Calculated properties

Formula; Symmetry; Case; Method; Result
Sr2IrPtCN; F222; -; hybrid DFT (HSE06); ΔEf -0.46 eV atom⁻¹
ZrTiHf2O8; Immm; -; DFT (r2SCAN); lowest Γ-point phonon frequency excluding acoustic modes (imaginary reported as negative) 62.02 cm-1
BeCd4S2Se3; Imm2; -; DFT (r2SCAN); ΔEf -0.78 eV atom⁻¹
Al4N3P; Pm; +1.5% biaxial strain in the (001) plane; hybrid DFT (HSE06); "theoretical min. direct gap 1.483 eV; energy difference ΔE with respect to the unstrained lattice 5.290 meV per atom; mean in-plane normal stress in the tension-positive convention 4.483 GPa"